First-principles data

NbO2 in #141 by DFT-r2SCAN => n(Nb 4d) per atom summed over filled states 2.9, occupied Nb 4d band centre relative to EF -5.08 eV, n(O 2p) per atom summed over filled states 4.8, occupied O 2p band centre relative to EF -5.52 eV
Cs4NpS4 in I-42m by r2SCAN+rVV10 => electron DOS mass mde 19 mₑ, effective conduction band density of states (300 K) 2.1e+21 cm^-3, energy difference from the first conduction band to the next with the same spin 0.10 eV, effective hole mass 44 mₑ, DOS effective mass m*_DOS (holes) 19 mₑ, NV (300 K) 2e+21 cm^-3
VBaS3 in #62 by DFT-r2SCAN => electron effective mass m* 2.50 mₑ
NaMn6P7O24 in #11 by r2SCAN+U => convex hull distance ΔE_hull 0.0 meV atom⁻¹, D_calc 3.52 g cm⁻³